Simulation summary

oxidation of the Si–Ge bond in the SiGe cluster model Si(GeH$_{3}$)$_{2}$(OH)-GeH$_{3}$ by H$_{2}$SO$_{5}$ in aqueous solution, 3 further explicit waters, etchant at 1 mol/L, its parts already together, multistep oxidation / LC-ωPBE-D3(BJ)/SMD//B3LYP-D4 (remark: this method missed its lab check; ωB97M-V's barriers for Ge and SiGe are far above those from measured etch rates) / effective activation Gibbs energy at 25 °C (maximum rise above the lowest preceding minimum, reactants included): 93.6 kJ/mol / log10 of the per-bond transition state theory rate in s⁻¹ at 25 °C with 1 M preformed etchant complex: -3.6
the aqueous cleavage of the Si-N bond of Si(NHSiH3)(NH2)2-NH2 (a cluster model of silicon nitride) by H3PO4 with H3O⁺, 3 further explicit waters, etchant at 1 mol/L, its parts already together, a second alternative to the lowest path found, associative path / LC-ωPBE-D3(BJ)/SMD//B3LYP-D4 (remark: this method missed its lab check; ωB97M-V's Si-N barriers are far below those from measured etch rates) / effective activation Gibbs energy at 25 °C (maximum rise above the lowest preceding minimum, reactants included): 50.3 kJ/mol
hydrolytic cleavage of the Si-O linkage of Si(CF$_{3}$)(OH)$_{2}$-OSiH$_{3}$ by water, assisted by H$_{3}$PO$_{4}$(aq) (cluster model, low-k film or silane monolayer), 3 further explicit waters, etchant at 1 mol/L, associative path / ωB97M-V/SMD//B3LYP-D4 (remark: this method missed its lab check) / effective activation Gibbs energy at 25 °C (maximum rise above the lowest preceding minimum, reactants included): 54.1 kJ/mol / lg(k/s⁻¹) per bond from Eyring theory at 25 °C and c(etchant) = 1 mol/L: 3.3 / log_10 of the per-bond second-order Eyring rate constant (M⁻¹ s⁻¹) at 25 °C in the dilute limit: 3.3
oxidation of the Ga–As bond in the GaAs cluster model Ga(OH)$_{2}$(H$_{2}$O)-AsH$_{2}$ by H$_{2}$O$_{2}$ in aqueous solution, 2 further explicit waters, etchant at 1 mol/L, a second alternative to the lowest path found, multistep oxidation / r2SCAN-D4/SMD//B3LYP-D4 (remark: this method missed its lab check; the metal has fewer neighbors than in many solids, so may react far more easily than its film; the metal may hold too few waters; ωB97M-V's barriers on metals are below measured ones) / effective activation Gibbs energy at 25 °C (maximum rise above the lowest preceding minimum, reactants included): 60.6 kJ/mol
aqueous cleavage of the Si-Cl bond of Si(SiH3)3-Cl (a cluster model of silicon after a halogen's etch) by water (helped by F⁻), 3 further explicit waters, etchant at 1 mol/L, direct path with no adduct / PBE0-D3(BJ)/SMD//B3LYP-D4 (remark: this method missed its lab check; another of the molecules may react from a side branch more easily; rough, as its top isn't a saddle) / effective activation Gibbs energy at 25 °C (maximum rise above the lowest preceding minimum, reactants included): 42.7 kJ/mol / lg(k/s⁻¹) per bond from Eyring theory at 25 °C and c(etchant) = 1 mol/L: 5.3
Si-O bond breaking by OH⁻(aq) in SiO$_{2}$ modeled as a Si(OSiH$_{3}$)(OH)$_{2}$-OSiH$_{3}$ cluster, 2 further explicit waters, etchant at 1 mol/L, associative path / LC-ωPBE-D3(BJ)/SMD//B3LYP-D4 (remark: this method missed its lab check) / effective activation Gibbs energy at 25 °C (maximum rise above the lowest preceding minimum, reactants included): 57.6 kJ/mol / lg(k/s⁻¹) per bond from Eyring theory at 25 °C and c(etchant) = 1 mol/L: 2.7
oxidation of the Al–P bond in the AlP cluster model Al(OH)$_{2}$(H$_{2}$O)-PH$_{2}$ by H$_{2}$O$_{2}$ in aqueous solution, 3 further explicit waters, etchant at 1 mol/L, multistep oxidation / r2SCAN-D4/SMD//B3LYP-D4 (remark: this method missed its lab check; B3LYP-D4 and ωB97M-V disagree, so the saddle may be misplaced; the metal has fewer neighbors than in many solids, so may react far more easily than its film; the metal may hold too few waters; ωB97M-V's barriers on metals are below measured ones) / effective activation Gibbs energy at 25 °C (maximum rise above the lowest preceding minimum, reactants included): 35.0 kJ/mol / lg(k/s⁻¹) per bond from Eyring theory at 25 °C and c(etchant) = 1 mol/L: 6.7
aqueous cleavage of the Si-Sb bond of SiF3-SbH2 (a cluster model of antimony-doped silicon) by HF, 3 further explicit waters, etchant at 1 mol/L, associative path / r2SCAN-D4/SMD//B3LYP-D4 (remark: this method missed its lab check) / effective activation Gibbs energy at 25 °C (maximum rise above the lowest preceding minimum, reactants included): 53.4 kJ/mol / lg(k/s⁻¹) per bond from Eyring theory at 25 °C and c(etchant) = 1 mol/L: 3.4
the aqueous cleavage of the Zr-O bond of Zr(OH)2F-OZr(OH)3 (a cluster model of ZrO2) by HF, 3 further explicit waters, etchant at 1 mol/L, a path on which the metal first binds the new group / r2SCAN-D4/SMD//B3LYP-D4 (remark: this method missed its lab check; the metal has fewer neighbors than in many solids, so may react far more easily than its film; the metal may hold too few waters; ωB97M-V's barriers on metals are below measured ones; forms with a further bridge, which can be much lower, were left out) / effective activation Gibbs energy at 25 °C (maximum rise above the lowest preceding minimum, reactants included): 44.5 kJ/mol / lg(k/s⁻¹) per bond from Eyring theory at 25 °C and c(etchant) = 1 mol/L: 5.0
the aqueous oxidation of the Si-H bond of SiH(OH)2-H by HO2⁻, 3 further explicit waters, etchant at 1 mol/L, multistep oxidation / r2SCAN-D4/SMD//B3LYP-D4 (remark: this method missed its lab check) / effective activation Gibbs energy at 25 °C (maximum rise above the lowest preceding minimum, reactants included): 34.0 kJ/mol / lg(k/s⁻¹) per bond from Eyring theory at 25 °C and c(etchant) = 1 mol/L: 6.8
the aqueous cleavage of the Si-N bond of SiF3-N(SiH3)2 (a cluster model of silicon nitride) by HF, 1 further explicit water, etchant at 1 mol/L, associative path / LC-ωPBE-D3(BJ)/SMD//B3LYP-D4 (remark: this method missed its lab check; ωB97M-V's Si-N barriers are far below those from measured etch rates) / effective activation Gibbs energy at 25 °C (maximum rise above the lowest preceding minimum, reactants included): 63.5 kJ/mol / lg(k/s⁻¹) per bond from Eyring theory at 25 °C and c(etchant) = 1 mol/L: 1.7
Ti-O bond breaking by HF$_{2}$⁻(aq) in TiO$_{2}$ modeled as a Ti(OH)$_{2}$F-OTi(OH)$_{3}$ cluster, 3 further explicit waters, etchant at 1 mol/L, a path on which the metal first binds the new group / ωB97M-V/SMD//B3LYP-D4 (remark: this method missed its lab check; the metal has fewer neighbors than in many solids, so may react far more easily than its film; the metal may hold too few waters; ωB97M-V's barriers on metals are below measured ones; forms with a further bridge, which can be much lower, were left out) / effective activation Gibbs energy at 25 °C (maximum rise above the lowest preceding minimum, reactants included): 54.1 kJ/mol / lg(k/s⁻¹) per bond from Eyring theory at 25 °C and c(etchant) = 1 mol/L: 3.3
aqueous cleavage of the Si-O bond of SiF-O at a corner of the prism Si6O9, on the edge between its two triangles, whose other corners bear H (a cluster model of SiO2) by HF with H3O⁺, 3 further explicit waters, etchant at 1 mol/L, its parts already together, an alternative to the lowest path found, associative path / ωB97M-V/SMD//B3LYP-D4 (remark: this method missed its lab check) / effective activation Gibbs energy at 25 °C (maximum rise above the lowest preceding minimum, reactants included): 63.6 kJ/mol
the aqueous cleavage of the Si-Cl bond of Si(SiH3)3-Cl (a cluster model of silicon after a halogen's etch) by HF, 4 further explicit waters, etchant at 1 mol/L, an alternative to the lowest path found, direct path with no adduct / LC-ωPBE-D3(BJ)/SMD//B3LYP-D4 (remark: this method missed its lab check) / effective activation Gibbs energy at 25 °C (maximum rise above the lowest preceding minimum, reactants included): 39.5 kJ/mol
neutral aqueous hydrolysis of Ge(OH)$_{3}$–OGe(OH)$_{3}$ (a cluster mimicking GeO$_{2}$) at the Ge–O bond, 2 further explicit waters, in pure water, associative path / ωB97M-V/C-PCM//B3LYP-D4 (remark: this method missed its lab check) / effective activation Gibbs energy at 25 °C (maximum rise above the lowest preceding minimum, reactants included): 67.0 kJ/mol / log10 of the reaction rate per bond in 1/s from the Eyring equation for pure water at 25 °C: 1.1
aqueous cleavage of the Si-O bond of Si(OH)3-OGe(OH)3 (a cluster model of SiGe's oxide) by F⁻ with NH4⁺, 3 further explicit waters, etchant at 1 mol/L, its parts already together, associative path / PBE0-D3(BJ)/SMD//B3LYP-D4 (remark: this method missed its lab check) / effective activation Gibbs energy at 25 °C (maximum rise above the lowest preceding minimum, reactants included): 46.7 kJ/mol / log10 of the per-bond transition state theory rate in s⁻¹ at 25 °C with 1 M preformed etchant complex: 4.6